Simulation summary

r2SCAN run on Sr₂AuAl₃ (Fmmm, No. 69) finished: unscreened plasma energy of free electrons = 3.76 eV, least unscreened plasma energy over polarisations = 2.96 eV, lowest plasmon = 2.57 eV, width of clear window above plasmon = 0.00 eV, plasmonic quality −ε1/ε2 at 633 nm = 1.5, sunlight absorbed by an opaque piece = 36 %